First-principles data

reaction MoO2Cl2* + H* → MoO2Cl* + HCl* on Si-terminated tetragonal MoSi2(112) precovered with 7.3 H per nm², 1.24 nm² cell | rev-vdW-DF2 (remark: this method missed its lab check on clean surfaces' barriers; the barrier may be far too high, as the path may not begin at the reactant's lowest pose; the surface itself rearranges; the layer rearranges into a higher form than its reference, and a lower one may exist; the clean surface's value is doubtful) | difference in gas-referenced transition-state energy between the covered and clean surfaces (covered − clean) 0.98 eV
bond-breaking step MoCl5* → MoCl4* + chlorine adatom on molybdenum (110) with a preadsorbed CH3 density of 3.6 nm⁻², 1.12 nm² cell | rev-vdW-DF2 (remark: this method missed its lab check on clean surfaces' barriers; the saddle has no imaginary mode on a rigid slab; the layer rearranges into a higher form than its reference, and a lower one may exist; the clean surface's value is doubtful) | difference in gas-referenced transition-state energy between the covered and clean surfaces (covered − clean) 0.40 eV
the reaction Ir(EtCp)(cod)* + O* → Ir(cod)* + cyclo[C(CH2CH3)(O)CHCHCHCH]* on Ir(111) precovered with 5.0 O per nm², 1.61 nm² cell, cod: 1,5-cyclooctadiene | rev-vdW-DF2 (remark: this method missed its lab check on clean surfaces' barriers; only an estimate, as no saddle converged; the clean surface's cell may differ in width; DFT didn't follow the whole path; the clean surface's value is doubtful) | difference in gas-referenced transition-state energy between the covered and clean surfaces (covered − clean) 1.59 eV
reaction Ni(CH2CHCH2)(Cp)* → Ni(CH2CHCH2)* + (Cp)* on Al/Ni-terminated NiAl(110) precovered with 12.8 Al per nm², 0.94 nm² cell | RPBE//rev-vdW-DF2 (remark: DFT didn't follow the whole path; it binds differently on the clean surface; the clean surface's value is doubtful) | difference in gas-referenced transition-state energy between the covered and clean surfaces (covered − clean) -1.32 eV
reaction Si2H6* → 2 SiH3* on Ni/Si-terminated NiSi(111) precovered with 2.6 Si per nm², 1.16 nm² cell | r2SCAN+rVV10//rev-vdW-DF2 (remark: the same calculation in rev-vdW-DF2 missed its lab check on clean surfaces' barriers; it binds differently on the clean surface) | difference in gas-referenced transition-state energy between the covered and clean surfaces (covered − clean) 0.32 eV
reaction Ru(C6H6)(chd)* + O* → Ru(cyclo[CH2CHCHCHCHCH])(C6H6)* + OH* on Ru(0001) precovered with 5.0 O per nm², 1.59 nm² cell, chd: 1,3-cyclohexadiene | r2SCAN+rVV10//rev-vdW-DF2 (remark: the same calculation in rev-vdW-DF2 missed its lab check on clean surfaces' barriers; the clean surface's cell may differ in width) | difference in gas-referenced transition-state energy between the covered and clean surfaces (covered − clean) 0.46 eV
reaction Al(CH3)2Cl* → Al(CH3)Cl* + CH3* on Al/Co-terminated CoAl(110) precovered with 1.9 (EtCp) per nm², 1.6 nm² cell | optB88-vdW//rev-vdW-DF2 (remark: the same calculation in rev-vdW-DF2 missed its lab check on clean surfaces' barriers; the clean surface's value is doubtful; the clean surface's cell may differ in width) | difference in gas-referenced transition-state energy between the covered and clean surfaces (covered − clean) 0.06 eV
reaction RhCp(CO)2* → Rh(CO)2* + (Cp)* on Rh(111) precovered with 5.7 NH per nm², 1.57 nm² cell | optB88-vdW//rev-vdW-DF2 (remark: the same calculation in rev-vdW-DF2 missed its lab check on clean surfaces' barriers; the barrier may be too high, as the path starts above the reactants' lowest state; DFT didn't follow the whole path; the clean surface's value is doubtful; it binds differently on the clean surface) | difference in gas-referenced transition-state energy between the covered and clean surfaces (covered − clean) 1.25 eV
elementary step Si3H8* → SiH3SiHSiH3* + H* on the Si termination of C54-TiSi2(111) at 8.8 nm⁻² Si precoverage, 1.36 nm² cell | rev-vdW-DF2 (remark: this method missed its lab check on clean surfaces' barriers; the clean surface was searched harder than the layer; it binds differently on the clean surface; the clean surface's value is doubtful) | difference in gas-referenced transition-state energy between the covered and clean surfaces (covered − clean) 1.02 eV
reaction Co(Me-amd)2* → Co(CH3NC(CH3)NCH2)(Me-amd)* + H* on Co/Si-terminated CoSi(100) precovered with 6.4 Cl per nm², 1.56 nm² cell, Me-amd: N,N'-dimethylacetamidinate | r2SCAN+rVV10//rev-vdW-DF2 (remark: the same calculation in rev-vdW-DF2 missed its lab check on clean surfaces' barriers; the energy of spin polarization is rev-vdW-DF2's; the clean surface was searched harder than the layer; the slab's lower magnetic state isn't used; may be bound too weakly, as this method favours another spin; it binds differently on the clean surface) | difference in gas-referenced transition-state energy between the covered and clean surfaces (covered − clean) 2.82 eV
Al(CH3)2Cl* dissociation to Al(CH3)Cl* and CH3* on the Al-terminated θ-CuAl2(001) surface at a precoverage of 6.8 CH3 nm⁻², 1.46 nm² cell | rev-vdW-DF2 (remark: this method missed its lab check on clean surfaces' barriers; the surface itself rearranges; the layer rearranges into a higher form than its reference, and a lower one may exist; it binds differently on the clean surface) | difference in gas-referenced transition-state energy between the covered and clean surfaces (covered − clean) 1.66 eV